{"compound": "LiTlS", "space_group": "P3m1", "method": "r2SCAN meta-GGA", "mass per unit volume [g cm⁻³]": 5.505, "mean nearest-neighbour (NN) spacing [angstrom]": 2.569, "unit cell dimension a [angstrom]": 3.977, "lattice constant c [angstrom]": 5.359, "Li-site bond length averaged over the 3 nearest neighbours [angstrom]": 2.384}
{"compound": "La2InGaO6", "space_group": "R-3", "method": "r2SCAN meta-GGA", "mass per unit volume [g cm⁻³]": 7.182, "mean nearest-neighbour (NN) spacing [angstrom]": 2.080, "unit cell dimension a [angstrom]": 5.726, "lattice constant c [angstrom]": 13.64, "Ga–neighbour distance averaged over the 6 closest atoms [angstrom]": 1.985, "In–neighbour distance averaged over the 6 closest atoms [angstrom]": 2.143}
{"compound": "In4GaAlNP5", "space_group": "Cm", "method": "r2SCAN meta-GGA", "mass per unit volume [g cm⁻³]": 4.532, "mean nearest-neighbour (NN) spacing [angstrom]": 2.338, "unit cell dimension a [angstrom]": 20.68, "cell parameter along the b axis [angstrom]": 3.954, "lattice constant c [angstrom]": 6.880, "conventional-cell β [°]": 109.2}
{"compound": "LiAgLuBiTe4", "space_group": "P2/m", "method": "r2SCAN meta-GGA", "mass per unit volume [g cm⁻³]": 7.202, "mean nearest-neighbour (NN) spacing [angstrom]": 3.046, "unit cell dimension a [angstrom]": 7.514, "cell parameter along the b axis [angstrom]": 4.348, "lattice constant c [angstrom]": 7.579, "conventional-cell β [°]": 110.0}
{"compound": "LuAlO3", "space_group": "R-3c", "method": "DFT (PBEsol)", "mass per unit volume [g cm⁻³]": 8.405, "mean nearest-neighbour (NN) spacing [angstrom]": 1.944, "unit cell dimension a [angstrom]": 5.231, "lattice constant c [angstrom]": 12.50, "Lu-site bond length averaged over the 3 nearest neighbours [angstrom]": 2.178, "experimental value": "LuAlO3 (Pnma): density = 8.4 g/cm³ (298 K, Ce-activated)"}
{"compound": "Rb2ZnH4", "space_group": "I4/mmm", "method": "HSE06 hybrid DFT", "mass per unit volume [g cm⁻³]": 3.449, "mean nearest-neighbour (NN) spacing [angstrom]": 2.152, "unit cell dimension a [angstrom]": 4.090, "lattice constant c [angstrom]": 13.84, "average distance from the H site to its first coordination shell [angstrom]": 1.959}
{"compound": "Ba2Sr2Mg4Si3Ge", "space_group": "I4mm", "method": "r2SCAN meta-GGA", "mass per unit volume [g cm⁻³]": 3.571, "mean nearest-neighbour (NN) spacing [angstrom]": 3.004, "unit cell dimension a [angstrom]": 6.505, "lattice constant c [angstrom]": 15.47, "Si–neighbour distance averaged over the 4 closest atoms [angstrom]": 2.804, "Ge–neighbour distance averaged over the 4 closest atoms [angstrom]": 2.839}
{"compound": "Ni2Cu2Ge", "space_group": "P-3m1", "method": "r2SCAN meta-GGA", "mass per unit volume [g cm⁻³]": 8.246, "mean nearest-neighbour (NN) spacing [angstrom]": 2.366, "unit cell dimension a [angstrom]": 3.895, "lattice constant c [angstrom]": 4.861, "Cu-site bond length averaged over the 8 nearest neighbours [angstrom]": 2.520}
{"compound": "CuHg2GaS4", "space_group": "I-42m", "method": "r2SCAN meta-GGA", "mass per unit volume [g cm⁻³]": 6.237, "mean nearest-neighbour (NN) spacing [angstrom]": 2.371, "unit cell dimension a [angstrom]": 5.542, "lattice constant c [angstrom]": 11.49, "Cu-site bond length averaged over the 4 nearest neighbours [angstrom]": 2.316}
{"compound": "Ca4LaYSe6", "space_group": "C2/m", "method": "r2SCAN meta-GGA", "mass per unit volume [g cm⁻³]": 4.584, "mean nearest-neighbour (NN) spacing [angstrom]": 2.943, "unit cell dimension a [angstrom]": 21.91, "cell parameter along the b axis [angstrom]": 4.170, "lattice constant c [angstrom]": 7.238, "conventional-cell β [°]": 109.2}
{"compound": "LaY2Ga", "space_group": "P4/mmm", "method": "r2SCAN meta-GGA", "mass per unit volume [g cm⁻³]": 5.500, "mean nearest-neighbour (NN) spacing [angstrom]": 3.212, "unit cell dimension a [angstrom]": 3.562, "lattice constant c [angstrom]": 9.196, "Ga-site bond length averaged over the 12 nearest neighbours [angstrom]": 3.250}
{"compound": "Na5CuO4", "space_group": "C2/m", "method": "r2SCAN meta-GGA", "mass per unit volume [g cm⁻³]": 2.935, "mean nearest-neighbour (NN) spacing [angstrom]": 2.067, "unit cell dimension a [angstrom]": 5.402, "cell parameter along the b axis [angstrom]": 9.961, "lattice constant c [angstrom]": 5.417, "conventional-cell β [°]": 109.8}